Calculated properties

We ran hybrid DFT (HSE06) on interstitial P in cristobalite-like GeSe2 (space group I-42d) (remark: the guest may have taken a host atom's site) and found that its distance between P and its nearest neighbor Se in the +1 charge state is 2.24 Å. When the point defect P_Zn in Mg1 Se2 Zn1 (space group No. 115) (alloy with an ordered atomic arrangement) is calculated with DD-RSH-CAM, the distance between P and its nearest neighbor Se in the 0 charge state is 2.36 Å, the P displacement from the ideal lattice site, charge state 0 is 1.11 Å, the distance between P and its nearest neighbor Se in the -1 charge state is 2.42 Å, the P displacement from the ideal lattice site, charge state -1 is 0.93 Å, the distance between P and its nearest neighbor Se in the -2 charge state is 2.42 Å and the P displacement from the ideal lattice site, charge state -2 is 1.62 Å.